Crystal & Symmetry & Case & Functional & Volume [Å³/atom] \\
\hline
Si2CGe & P-4m2 & +1% biaxial strain in the (001) plane & LDA & 14.9 \\